Simulation summary

- Sc- and V-codoped o-Hf0.5Zr0.5O2 (Pca2₁), Sc at 9.38% and V at 9.38% of the cation sublattice, zero stress, single Hf13Zr13Sc3V3O64 SQS, homogeneous polarization switching via Pbcm, O ions crossing the cation planes: r²SCAN (remark: not checked against measurements) energy barrier for polarization reversal 131.9 meV per formula unit, energy of the polarization-reversed state with respect to the starting state, for a fixed dopant arrangement 1.0 meV per formula unit, c-axis spontaneous polarization, half the polarization change on switching 78.4 μC cm⁻²
- gas-phase abstraction Co(EtCp)2 + CH3 → Co(cyclo[C(CHCH3)CHCHCHCH])(EtCp) + CH4: PBE0-D3(BJ)//ωB97X-D3(BJ) (remark: the same calculation in ωB97M-V missed its lab check on transition metals' reaction enthalpies) ΔH_r(T = 298 K) -85.1 kJ mol⁻¹
- Ga–P bond oxidation in Ga(OH)2(H2O)-PH2 (GaP cluster model) by aqueous H2O2, 1 M etchant, +6 explicit H2O, multi-step oxidation: ωB97M-V/SMD//B3LYP-D4 (remark: this method missed its lab check; the change with temperature is unreliable; probably too high, as this functional overestimates saddles with a long O-O bond; the metal has fewer neighbors than in many solids, so may react far more easily than its film; the metal may hold too few waters; ωB97M-V's barriers on metals are below measured ones) Δ‡G at 80 °C (greatest increase from the reactants or any preceding local minimum) 104.6 kJ mol⁻¹, log10 of the Eyring rate constant per bond (s⁻¹) at 80 °C and 1 M etchant -2.6
- amorphous AlOF, ligand transfer F* + SiHCl(CH3)2 → H* + SiFCl(CH3)2, which hands H to a top Al atom (originally bonded to 4 F and 2 O), 1.39 nm² cell: RPBE//r2SCAN+rVV10 (remark: not checked against measurements; includes a rearrangement after desorption; one site of one small amorphous model; the starting site has a lower form) energy change on desorption of the gaseous product -1.16 eV
- missing oxygen atom in amorphous In-Ga-Sn oxide with In, Ga and Sn in the atomic ratio 1:1:1: r²SCAN (remark: a learned potential made the glass; not checked against measurements; the RPA puts such levels lower in energy; some of its traps are shallow in r2SCAN, and may ionise in a larger cell) SD of the (+2/0) CTL over sites 0.43 eV, standard deviation of the (+2/0) charge transition level over sites, after any downhill hop in each charge state 0.46 eV, std. dev. over sites of the (+2/0) charge-state transition level, both charges at a fixed site 0.32 eV
- beta-gallia, nearest-neighbor F_O–V_Ga pair, with the Ga site 4-coordinated by O (⟨d⟩ = 1.84 Å) and the O site 3-coordinated by Ga (⟨d⟩ = 1.91 Å), net spin moment 3 μ_B at q = +1, 2 μ_B at q = 0, q = 0 metastable: r2SCAN + one-dimensional multiphonon theory with HSE06 coupling (remark: the spin is unsure; the host also self-traps holes; from an extrapolated curve; other routes probably dominate; such values missed their lab check badly, and real capture can be far faster) hole capture cross-section σ_p at 300 K via direct multiphonon emission, defect charge q = 0 before capture 1.4e-19 cm²
- cubic yttrium(III) oxide (Ia-3), Cu_Y, charge 0, spin 1, on the Y site with 6 O at a mean 2.28 Å, about S6 symmetry, nucleus: Cu with 6 O at 2.13 Å, part of the defect and with the most spin: r2SCAN on HSE06 geometries net unpaired spin inside the atomic Voronoi polyhedron 0.929 electrons
- a free-standing (111) film of 5 cation layers cut from cubic (fluorite, Fm-3m) CeO2, with 5 HF taken up on each face per 51 Å² cell: r2SCAN+rVV10 (remark: not checked against measurements) effective co-ordination number of cation layer 1, counting inwards from each face and averaging the two 7.7, effective co-ordination number of cation layer 2, counting inwards from each face and averaging the two 8.0, effective co-ordination number of cation layer 3, counting inwards from each face and averaging the two 8.0
- zinc-blende gallium(III) phosphide, Ar_i, at the energy minimum of the migration path: HSE (remark: not checked against measurements) relaxation volume of the defect with charge 0 26.8 Å³
- gas-phase ion-pair formation e⁻ + SbCl2(OiPr) → SbCl(OiPr)⁺ + Cl⁻ + e⁻: B2GP-PLYP-D3(BJ)//ωB97X-D3(BJ) (remark: not checked against measurements) 0 K thermochemical threshold energy 7.37 eV
- 4H-SiC/SiO2 heterostructure formed on the polar faces, O vacancy with added 2 H (charge +2; 1.2 Å into the amorphous SiO2 from the interface at the Si face (0001) of 4H-SiC; nearest its centre are O at 1.2 Å, O at 2.1 Å and Si at 2.2 Å) in a stack: PBEsol on HSE06 geometries (remark: atoms' shifts narrowly missed their lab check; one small model of the interface; the passivant doesn't stay bonded at the defect) defect-induced O 1s BE shift in the initial-state approximation (one atom, 3.2 Å from the defect center) 1.67 eV, defect-induced Si 2p BE shift in the initial-state approximation (one atom, 3.3 Å from the defect center) 1.61 eV, defect-induced O 1s BE shift in the initial-state approximation (one atom, 3.4 Å from the defect center) 0.77 eV, defect-induced C 1s BE shift in the initial-state approximation (one atom, 3.7 Å from the defect center) 0.50 eV, defect-induced O 1s BE shift without final-state effects (one atom 3.8 Å from the defect center, lower signed value of the 2 site types there) 0.65 eV, initial-state O 1s core-electron binding energy shift (ΔCEBE) induced by the defect on one atom lying 3.8 Å from its centre, the higher in value of 2 classes at that radius 1.20 eV
- (Mg, Nb) co-doped monoclinic HfO2 (P21/c) with 3.12% Mg and 6.25% Nb on the cation sites, σ = 0, single SQS configuration, Hf29Nb2MgO64: r2SCAN+rVV10 average Bader charge of Nb 2.88 e, average Bader charge of Hf 2.72 e, average Bader charge of Mg 1.78 e, average Bader charge of O -1.35 e
- interstitial O in the near-interface region of the Al2O3/Al0.25Ga0.75N(0001) system, 5.4 Å into the Al0.25Ga0.75N from interface 2, the N face, (000-1), of Al0.25Ga0.75N against Al2O3, bonded to 2 Al + 2 Ga at charge +2, bonded to 2 Al + 1 N at charge 0: HSE (remark: one site in one model; a metastable level; includes a wider rearrangement of the stack; the defect moves or rebonds away from this site; this method missed its lab check) defect level (+1/0) above E_V of a-Al2O3 2.32 eV, separation between the amorphous Al2O3 conduction-band edge and the +1/0 trap level, E_C − E_t 3.12 eV
- wurtzite ZnO (P63mc), Ag on Zn's site next to interstitial Li, charge 0, atom: Ag with 4 O at 2.16 to 2.50 Å, 1 Li at 2.51 Å and 1 Zn at 2.79 Å, part of the defect: PBEsol ΔSCF on r2SCAN geometries (remark: such values missed their lab check, which had only other elements) Ag 3d core-level binding energy shift relative to substitutional Ag on the Zn site in charge state -1 1.05 eV
- AlN (P63mc) with O on 2.78% of the N sites (1.3×10²¹ cm⁻³), periodic array of neutral dopants, at the undoped r2SCAN lattice, no spin-orbit coupling: LAK on r2SCAN geometries (remark: not checked against measurements) free electrons per dopant 1
- MFM capacitor at V = 0 (film: Pca21 HfO2 (111), both electrodes: Ru (0001)), 6 cation planes thick, hcp Ru strained to fit the film, abrupt single-domain model, polarization counted from cubic fluorite, with 1/2 F added for each outermost cation at its top interface, polarized toward the top interface, at the interface that the polarization points toward: r2SCAN+rVV10 (remark: not checked against measurements) areal density of F(film)–Ru(electrode) contacts 4.5 per nm², shortest F(film)–Ru(electrode) distance 2.06 Å, mean contact distance d(F_film–Ru_electrode) 2.09 Å, areal density of O(film)–Ru(electrode) contacts 6.7 per nm², shortest O(film)–Ru(electrode) distance 2.19 Å, mean contact distance d(O_film–Ru_electrode) 2.30 Å
- Mn_6 adsorbed on F-covered α-cristobalite SiO2(101) (4.9 F/nm²), most favorable stacked or standing-up configuration: r2SCAN+rVV10 (remark: its magnetic state differs between methods) shortest intracluster Mn–Mn distance 2.31 Å, minimum distance to surface O atoms 1.97 Å, net Bader charge of the cluster 1.06 e, total Hirshfeld spin moment of the cluster 11.9 μ_B, adhesion energy from a single-point free-cluster reference at the supported geometry (positive if bound) 1.45 eV
- reaction Cu(hfac)(vtms)* → Cu(vtms)* + hfac* on Al-terminated θ-CuAl2(001) precovered with 13.7 H per nm², 1.83 nm² cell, hfac: hexafluoroacetylacetonate, vtms: vinyltrimethylsilane, SiC5H12: harmonic transition-state theory on r2SCAN+rVV10//rev-vdW-DF2 (remark: the same calculation in rev-vdW-DF2 missed its lab check on clean surfaces' barriers; the surface itself rearranges; the layer rearranges into a higher form than its reference, and a lower one may exist; may include a further rebuilding of the surface; may be too fast, as any rise to the separated fragments isn't counted) log10 of the reactive sticking probability at 300 °C, assuming no blocking by the layer 0.0
- ditantalum nitride (P-31m), P_i, P on the N site with the host atom pushed off it, p(P2) = 1 bar, assuming no compound formation: PBEsol on rescaled r2SCAN geometries (remark: not checked against measurements; the lowest interstitial has a host atom off its site, which may take a high barrier to reach; in the undisturbed crystal it would dissolve less, bind to vacancies more strongly and perhaps move faster) log₁₀ solubility of P (P/host atomic ratio) at 100 °C -21.0, log₁₀ solubility of P (P/host atomic ratio) at 400 °C -13.9, log₁₀ solubility of P (P/host atomic ratio) at 800 °C -10.5
- titanium mononitride (Fm-3m), random distribution of B on the N sublattice, defect-to-lattice-site ratio 2.9:100, corresponding to 6% of the nitrogen positions: LDA on PBEsol geometries density of states at the Fermi level 0.39 states/(eV atom)
- iridium dioxide (P42/mnm), Ge_O, element-rich limits at μ_i = μ_i(pure element) or where a vacancy formation energy reaches zero, other compounds neglected: optB86b-vdW on r2SCAN geometries (remark: not checked against measurements) heat of solution of bulk germanium at the Ir-rich limit 3.92 eV, heat of solution of bulk germanium at the O-rich limit 5.34 eV
- SnF4(001), reaction SnI2* + 2 F* → Sn vacancy + SnF2I2(g) at a top Sn atom (originally bonded to 6 F), 1.65 nm² cell: RPBE//r2SCAN+rVV10 (remark: not checked against measurements; a state may be metastable) ΔE_des of the etch product 0.01 eV
- amorphous phase of In-Ga-Zn-O with 2:3:1 cation stoichiometry, O atom (bonded to 1 In and 2 Ga; 2.58 Å from the defect) at interstitial H (charge -1; as H on metal; nearest metals In at 1.8 Å, Zn at 1.9 Å, Ga at 2.3 Å, In at 2.6 Å and In at 3.5 Å): r²SCAN (remark: such values missed their lab check; a learned potential made the glass; usually not the lowest form at this charge; includes a lasting rearrangement of the glass) ¹⁷O QCC (C_Q) 5.46 MHz, EFG tensor asymmetry 0.22
- amorphous In-Ga-Zn oxide (In:Ga:Zn = 1:3:6), Ga atom (bonded to 4 O; 3.25 Å from the defect) at an O vacancy holding one H (charge +1; as H on metal; the missing O was bonded to 1 Ga and 3 Zn; nearest metals Ga at 1.8 Å, Zn at 2.0 Å, Zn at 2.3 Å, Zn at 2.8 Å and Ga at 3.4 Å): LAK on r2SCAN geometries (remark: such values missed their lab check; a learned potential made the glass) quadrupole interaction constant C_Q of the ⁷¹Ga nucleus 18.2 MHz
- zinc-blende Si0.5Ge0.5, Se_Si, an ordered alloy, charge +1, spin 1/2, about Td symmetry, nucleus: Se with 4 Ge at 2.59 to 2.60 Å, part of the defect, 2.59 Å from the atom with the most spin: PBEsol on HSE06 geometries net unpaired spin inside the atomic Voronoi polyhedron 0.051 electrons
- InP(110) at zero adsorbate coverage, etch step CH3Cl(g) → CH3 (on 1 P) + Cl (on 1 In) (CH3Cl breaking its C-Cl bond), A = 1.47 nm² per surface cell: r2SCAN+rVV10 Cl-C separation at the saddle point (bond broken in the reaction) 2.18 Å, lower bound on the imaginary-mode wavenumber of the transition state 427 cm^-1
- first intermediate on the H3O⁺ acid-hydrolysis route for aqueous cleavage of the Si–N bond of SiF3–NHSi(CH3)3 (cluster model of SiCN), 3 further explicit waters, etchant at 1 mol/L, associative path; at this point: adduct: ωB97M-V/SMD//B3LYP-D4 Wiberg bond order (WBO) of the silicon–nitrogen bond to the leaving group 0.78, intrinsic atomic orbital partial charge on the central silicon atom 1.99 e, intrinsic atomic orbital (IAO) charge of the departing nitrogen -1.16 e, Wiberg bond index of the newly formed Si–O bond 0.36
- amorphous phase of In-Ga-Zn-O with 3:2:1 cation stoichiometry, O atom (bonded to 1 In, 1 Ga and 2 Zn; 2.76 Å from the defect) at an O vacancy with one H 2.9 Å away (charge -1; as H on metal; the missing O was bonded to 1 In, 1 Ga and 2 Zn; the metals nearest to the vacant site are Ga at 1.7 Å, In at 1.9 Å, Zn at 2.2 Å, Zn at 2.3 Å and In at 3.6 Å): HSE06 on r2SCAN geometries (remark: such values missed their lab check; a learned potential made the glass; it may ionize in a larger cell; metals trap two of the electrons, and in HSE06 such forms are almost never as stable as charge +1) ¹⁷O QCC (C_Q) -4.47 MHz
- hydroxylated monoclinic HfO2(-111) with terminal and bridging OH densities of 2.3 and 2.3 nm⁻² respectively, band of the antisymmetric C-F stretch of CF bonded to C and two F (the higher in wavenumber of 2 such; one mode per cell) at the reacting site after the step OH* + CF3COOH → O2CCF3* + H2O, A_cell = 1.3 nm²: r2SCAN+rVV10 (remark: such values missed their lab check in r2SCAN+rVV10; the product may have lower forms) harm. freq. 1218 cm^-1, harmonic wavenumber after deuteration (H → D) 1218 cm^-1
- amorphous InZnO_x (In/Zn = 1/5), O atom (neighbours Zn at 1.98 Å (which has 4 O), Zn at 1.99 Å (4 O), Zn at 2.00 Å (4 O), Zn at 2.06 Å (4 O)), non-defective cell, melt-quench realization 1, spectrum broadened by 1 eV, photon energies calibrated using the experimental ZnO peak: r2SCAN with half a core hole (remark: not checked against measurements; a learned potential made the glass) O K-edge absorption cross section at the 1st of 2 peaks 1.26 Mb, peak absorption cross section at the oxygen K edge (2nd peak out of 2) 0.46 Mb
- the reaction CH3C(CH)CH2* → CH3CCH2* + CH* on Al/Cu-terminated η2-CuAl(001) (axes b < c < a): RPBE//rev-vdW-DF2 intrinsic activation energy of the surface step, from the adsorbed reactant 2.53 eV
- hexagonal La2O3 (P-3m1), Ge on La's site next to N on O's site, charge 0, on the O site with 4 La at 2.37 to 2.45 Å, atom: Ge with 1 N at 1.80 Å and 3 O at 1.81 to 1.87 Å, part of the defect: r²SCAN net Bader charge on Ge in the ground state 2.19 e